DFT results

We ran r2SCAN+rVV10 on bis(ethylcyclopentadienyl)ruthenium adsorbed on a full inhibitor layer of iodoethane (bound by EtI → C2H5* + I*; 2.7 per nm²), less one molecule per cell, on clean (111) facet of Cu (surface cell area 1.48 nm²) (remark: not checked against measurements) and found that its energy change on adsorption of the intact molecule (negative if bound) is -1.12 eV. We ran DFT-r2SCAN on the Σ3 (22-1)/(001)[1-10] asymmetric tilt grain boundary in diamond-cubic Si and found that its distance from the centre of the largest interstitial void to the nearest atomic nucleus is 2.93 angstrom. We ran r2SCAN with semicore states on an In atom (bonded to 5 O at 2.07 to 2.16 Å) in amorphous InGaZnO_x (In/Ga/Zn molar ratio 3/1/2) (undefected host, quenched structure no. 2) (remark: such values missed their lab check, which had only other elements; a learned potential made the glass) and found that its indium-115 quadrupolar coupling C_Q is -178 MHz. We ran RPBE on r2SCAN+rVV10 geometries on a shorted capacitor of polar (Pca21) Hf0.5Zr0.5O2 (111) between Ru(0001) electrodes (6 cation planes thick, ordered alloy, hcp Ru strained to fit the film, abrupt single-domain model, polarization counted from cubic fluorite, with 1 O added for each outermost cation at its top interface) (remark: not checked against measurements) and found that its average electron barrier of the two contacts, poled up minus poled down is -0.06 eV and its energy difference between polarization states (up minus down) is -0.49 J m⁻². We ran DFT-r2SCAN on an O atom (bonded to 3 Ga; 3.01 Å from the defect) at interstitial H (charge -1; as a hydroxyl; nearest metals Ga at 2.4 Å, Ga at 2.4 Å, Zn at 2.9 Å, Ga at 2.9 Å and Ga at 3.3 Å) in non-crystalline Ga-Zn oxide of metal composition Ga:Zn = 5:1 (remark: not checked against measurements; a learned potential made the glass; metals trap two of the electrons, and in HSE06 such forms are almost never as stable as charge +1; without the cell's charged background, about 0.2 eV higher per unit of positive charge; with the core hole its sign may differ) and found that its O 1s binding energy shift in the initial-state approximation, relative to the O mean in the pristine film is -0.06 eV and its initial-state ΔBE(O 1s) vs. the same atom without the defect is 0.16 eV. We ran ωB97X-D3(BJ) on gaseous GaMe(SH) (name: methyl(sulfanyl)gallium) and found that its net atomic charge of gallium in the Hirshfeld scheme is 0.31 e, its total Hirshfeld charge of the methyl group is -0.13 e, its sum of Hirshfeld atomic charges over the SH fragment is -0.18 e, its net Hirshfeld spin population at the Ga site is 0.70, its Hirshfeld spin population on CH₃ is 0.16 and its Hirshfeld spin population on the sulfanyl ligand is 0.14. When the reaction Mo(NtBu)2(NMe2)2 → Mo(NtBu)2(NMe2)* + NMe2* (Mo(NtBu)2(NMe2)2 = bis(tert-butylimido)bis(dimethylamido)molybdenum) at a full inhibitor layer of 3-hexyne (bound by hexyne → C6H9* + ½ H2; 3.3 per nm²) on bare Mo(110) (1.54 nm² cell) is calculated with optB88-vdW//r2SCAN+rVV10 (remark: not checked against measurements; from a constrained structure, not a true saddle), the energy of the transition state with respect to the separated reactants is 2.91 eV and the ΔE‡ shift of the TS level by the inhibitor (inhibited − uninhibited, best site on each) is 6.93 eV. We ran ωB97M-V/SMD//B3LYP-D4 with no outer waters on the [PtCl3(OH)3]²⁻ anion in water (octahedral, S = 0) and found that its E_HOMO is -9.406 eV, its lowest virtual orbital energy εL (possibly a diffuse state) is 0.199 eV, its solvation energy ΔE_solv in implicit solvent is -782.0 kJ/mol and its electric dipole moment with respect to the center of mass is 3.44 D. We ran transition-state theory with Eckart tunneling on CCSD(T)//ωB97X-D3(BJ) on the gas-phase silylation reaction Al(CH3)3 + Si2H6 → Al(SiH3)(CH3)2 + SiH3CH3 (remark: not checked against measurements) and found that its log10 rate constant (cm3 molecule-1 s-1, 100 °C, high-P limit) is -34.7, its log10 rate constant (cm3 molecule-1 s-1, 200 °C, high-P limit) is -30.5, its log10 rate constant (cm3 molecule-1 s-1, 300 °C, high-P limit) is -27.7 and its log10 rate constant (cm3 molecule-1 s-1, 400 °C, high-P limit) is -25.7. When gaseous Sn(NMe2)2 (name: bis(dimethylamido)tin) is calculated with ωB97X-D3(BJ), the net atomic charge of tin in the Hirshfeld scheme is 0.35 e and the Hirshfeld group charge per coordinated dimethylamide is -0.17 e. We ran PBEsol + Kubo-Greenwood on amorphous Cu20Al80 (melt-quenched, atoms at rest) (remark: the same calculation in r2SCAN missed its lab check on glasses; a learned potential made the glass) and found that its ρ(T → 0) is 25.0 μΩ·cm. We ran r2SCAN+rVV10 on Au_4 on the (101) surface of α-cristobalite SiO2 bearing 4.9 F atoms per nm² (lowest-energy flat-lying configuration) (remark: the flat form isn't level) and found that its shortest Au-Au distance in the cluster is 2.57 angstrom, its min. distance to a surface fluorine atom is 2.54 angstrom, its total Bader charge of the cluster is 0.06 e, its net Hirshfeld spin moment of the cluster is 0.0 μB and its E_adh, frozen free-cluster reference (positive = bound) is 0.80 eV. We ran r2SCAN+rVV10 on a freestanding (111)-oriented ZrO2 thin film 5 cation layers thick, cut from the ferroelectric orthorhombic Pca2_1 phase (polar axis ∥ c, biaxial strain ε = -3%, 1 × (OH⁻ on the +P face, H⁺ on the −P face) added per 43 Å² surface cell) (remark: not checked against measurements) and found that its normalised mid-film polar displacement δ/δ_bulk along the bulk displacement direction is 100 %, its size of the in-plane polar shift between the cation and anion sublattices in the middle of the film is 0.242 angstrom and its cation off-centring towards the positive face, measured relative to the anions at the film centre is 0.197 angstrom. When the dipolar dissociation (DD) channel e⁻ + CHF2CHF → H⁻ + [CHF2CF]⁺ + e⁻ (gas phase) (parent molecule: 1,2,2-trifluoroethyl radical) is calculated with ωB97M-V//ωB97X-D3(BJ) (remark: not checked against measurements), the thermochemical reaction threshold ΔE(0 K) is 13.24 eV. We ran r2SCAN ΔSCF on r2SCAN+rVV10 geometries on a C atom (bonded to 3 H and C; one of 3 alike) of intact adsorbed tBuNH2 on Ru(0001)-p(2×2)-O (θ = 1/4, hcp sites) (coverage 0.99 × 10¹⁴ cm⁻²) (remark: not checked against measurements) and found that its initial-state part of the C 1s shift (relative to C bonded to 3 H and C in gaseous tBuNH2, after adding the adsorbate-free surface's work function) is 1.19 eV. When gaseous GaH2(PH3) (name: dihydrido(phosphine)gallium) is calculated with ωB97M-V//ωB97X-D3(BJ), the Ga 4p character of the orbital vacated on vertical ionization is 56 %, the H 1s character of the orbital vacated on vertical ionization is 15 %, the Ga 4s character of the orbital vacated on vertical ionization is 15 %, the fraction of the orbital vacated by vertical ionization not spanned by the occupied free-atom shells is 9 % and the root-mean-square radius of the orbital emptied on vertical ionisation is 1.9 angstrom. When an isolated Ca⁰–Sb⁰ atom pair (lowest-energy state found, μ > 0 for Sb(δ+) polarity) is calculated with scalar-relativistic r2SCAN, the dipole moment with the atoms 0.25 Å apart is 1.04 D, the dipole moment with the atoms 0.3 Å apart is 2.76 D, the dipole moment with the atoms 0.35 Å apart is 1.69 D, the dipole moment with the atoms 0.4 Å apart is 2.02 D, the dipole moment with the atoms 0.45 Å apart is -3.61 D and the dipole moment with the atoms 0.5 Å apart is -4.79 D. We ran DFT-r2SCAN on a Ga atom (bonded to 4 O; 3.84 Å from the defect) at an O vacancy holding one H (charge +1; as H on metal; the missing O was bonded to 1 Ga and 2 Zn; nearest metals Ga at 1.9 Å, Zn at 2.0 Å, Zn at 2.6 Å, Zn at 2.8 Å and Zn at 2.9 Å) in amorphous Ga-Zn oxide (Ga:Zn = 1:5) (remark: such values missed their lab check; a learned potential made the glass; includes a lasting rearrangement of the glass) and found that its gallium-71 quadrupolar coupling C_Q is 10.1 MHz and its quadrupole asymmetry parameter η is 0.79. When NiO(acac) on Ni(111) (acac: acetylacetonate) is calculated with rev-vdW-DF2, the shortest bond from adsorbate Ni to surface Ni is 2.34 angstrom, the nearest-neighbour C_ads–Ni_surf distance is 2.01 angstrom, the nearest-neighbour O_ads–Ni_surf distance is 1.88 angstrom, the maximum C-C bond length within the adsorbate is 1.51 angstrom, the longest Ni–O bond in the adsorbed species is 1.94 angstrom and the longest C–O bond in the adsorbed species is 1.36 angstrom. When acac adsorbed on Si-terminated NiSi2(111) (acac: acetylacetonate) is calculated with optB88-vdW//rev-vdW-DF2 (remark: the same calculation in rev-vdW-DF2 missed its lab check), the ΔEf (vs. CH4(g), H2O(g), H2(g)) is 3.78 eV. We ran DFT-r2SCAN on an O atom (bonded to 3 In; 3.35 Å from the defect) at interstitial H (charge -1; as H on metal; nearest metals In at 2.0 Å, In at 2.0 Å, In at 2.8 Å, In at 2.9 Å and In at 3.0 Å) in amorphous InGaZnO_x (In/Ga/Zn molar ratio 3/1/1) (remark: not checked against measurements; a learned potential made the glass; usually not the lowest form at this charge; includes a lasting rearrangement of the glass; without the cell's charged background, about 0.2 eV higher per unit of positive charge; with the core hole its sign may differ) and found that its O 1s binding energy shift in the initial-state approximation, relative to the O mean in the pristine film is -0.84 eV and its initial-state ΔBE(O 1s) vs. the same atom without the defect is -0.02 eV. We ran rev-vdW-DF2//r2SCAN+rVV10 on the reaction WF6 → WF5* + F* on TiN(100) (clean surface) (surface cell area 1.16 nm²) (remark: not checked against measurements; the path was followed in a higher electronic state) and found that its reaction energy from the separated reactants to the adsorbed products is -4.08 eV. We ran optB86b-vdW on r2SCAN geometries on substitutional tungsten on the titanium site in TiC in No. 225 (remark: not checked against measurements) and found that its dissolution energy of W with elemental bulk W and Ti as reference states is 0.88 eV. When a Zn atom (bonded to 4 O; 3.85 Å from the defect) at interstitial H (charge +1; as a hydroxyl; nearest metals In at 2.6 Å, In at 2.6 Å, Ga at 2.8 Å, Zn at 3.1 Å and In at 3.1 Å) in low-density non-crystalline InGaZnO4 (mass density 5.53 g/cm³) is calculated with DFT-r2SCAN (remark: such values missed their lab check; a learned potential made the glass; includes a lasting rearrangement of the glass), the ⁶⁷Zn C_Q is -8.9 MHz and the quadrupole asymmetry parameter η is 0.42. When the reaction Al(CH3)2(Cp)* → Al(CH3)(Cp)* + CH3* on Al/Ir-terminated IrAl(110) is calculated with harmonic transition-state theory on RPBE//rev-vdW-DF2 (remark: close to its periodic image, so may depend on the cell's size), the log10 of the forward rate constant in s⁻¹ at 200 °C is 9.3, the log10 of the forward rate constant in s⁻¹ at 300 °C is 10.0, the log10 of the forward rate constant in s⁻¹ at 400 °C is 10.4, the common logarithm of the rate constant of the back reaction in s⁻¹ per site, at 300 °C and unit coverages is 5.1 and the log10 of the reactive sticking coefficient at 300 °C is -1.0. We ran LAK + Boltzmann transport with a constant mean free path on BaAg2Sn2 in I4/mmm (r2SCAN structure) (remark: the same calculation in r2SCAN missed its lab check) and found that its ordinary Hall coefficient for B ∥ a and ωcτ ≪ 1 at 295 K (RH < 0 for electrons) is 0.908 ×10⁻¹⁰ m³/C, its RH (ordinary, B → 0, B ∥ c, T = 295 K, negative if electron-like) is -0.356 ×10⁻¹⁰ m³/C and its ordinary ⟨RH⟩ (295 K, B → 0, orientation average) is 0.486 ×10⁻¹⁰ m³/C. When the band of the Hf-O stretch of OH bonded to Hf (mixed with the torsion of OH bonded to Hf; 3 modes per cell) on hydroxylated monoclinic HfO2(-111) with terminal and bridging OH densities of 2.3 and 2.3 nm⁻² respectively (1.3 nm² surface cell) is calculated with DFT-PBEsol (remark: not checked against measurements; rough, from few k-points), the IR intensity per cell summed over both in-plane directions is 94 km/mol. When substitutional arsenic on the oxygen site in C-type Dy2O3 is calculated with DFT-r2SCAN, the shortest As–Dy separation, defect charge -1 is 2.54 angstrom and the As dopant offset from the lattice site at q = -1 is 0.68 angstrom. We ran r2SCAN+rVV10 on a top Zr atom (originally bonded to 6 F) carrying 4 NMe2 (the surface has 4 F fewer) on ZrF4(100) in the β phase (1.54 nm² supercell) (remark: a state may be metastable) and found that its Bader charge of the Zr atom is 2.48 e, its total Bader charge of the ligands is -2.00 e, its distance the Zr atom is displaced outwards is 1.79 angstrom, its smallest bond length linking the zirconium atom to the surface is 2.24 angstrom and its number of surface bonds retained by the Zr atom is 2. When a C atom (in C2H6Al; bonded to 3 H and Al; C-Al 1.96 Å) of reacted AlMe2Cl (split into C2H6Al (on O) and Cl (on Zn)) on (0001)-oriented wurtzite-phase ZnO, surface-hydroxylated to 5.6 bridging OH groups/nm² (coverage 0.92 × 10¹⁴ cm⁻²) is calculated with PBEsol ΔSCF on r2SCAN+rVV10 geometries (remark: its lab check passed, but had no case like this; the slab has an unscreened polarization field; the slab's own field lowers the top's lines by roughly 0.2 eV against the substrate's; other products may be lower), the C 1s binding energy (referenced to the vacuum level of the adsorbate-free surface, calibrated to one measured line) is 286.43 eV. When Mo(C6H6)2 adsorbed on diamond(100)-(2×1), with one H on each dimer atom (coverage 0.99 per nm², intact) is calculated with rev-vdW-DF2//r2SCAN+rVV10 (remark: not checked against measurements), the adsorption energy E_ads (negative = exothermic) is -0.42 eV. When the reaction N-H* + GeCl4 → N-GeCl3* + HCl on a-Si2N2O (NH2: 1.7 nm⁻², OH: 3.4 nm⁻², NH: 3.4 nm⁻²) (1.18 nm² slab cell, gas phase at 10 Pa) is calculated with transition-state theory on r2SCAN+rVV10 (remark: this method missed its lab check on sticking probabilities; its edge-sharing tetrahedra may be unusually reactive; one patch of a glass that a learned potential made; the slab has a lower form), the decadic logarithm of the reverse reaction rate constant, k in s⁻¹, at 250 °C is 7.3 and the base-10 logarithm of the reactive sticking coefficient, 250 °C is -5.4.